* Sc₂SbSe(112̄0) surface (No. 166), 9.9 Å film: r2SCAN mean density of states in a window of roughly ±0.2 eV centred on EF 0.495 states/eV per atom
* RhPt₃(112̄0) surface (No. 166), 12.4 Å film: r2SCAN+SOC mean density of states in a window of roughly ±0.2 eV centred on EF 1.635 states/eV per atom